Simulation summary

With r2SCAN, we obtain for MgSiTeO6 [P42nm] a magnetic moment of 0.00 μB/atom.
With r²SCAN+rVV10, we obtain for PtTe3 [C2/m] a density of 9.16 g/cm³, a cohesive energy of 3.60 eV/atom and a states at Fermi level of 0.561 per eV per atom.
Calculations on Al2Mo3N6 [P63/mcm] with r²SCAN+rVV10 yield a density of 6.70 g/cm³, an energy above competing phases of -28 meV/atom and a cohesive energy of 5.97 eV/atom.
With HSE06, we obtain for MgGa12O19 [R-3] a calculated band gap of 4.14 eV.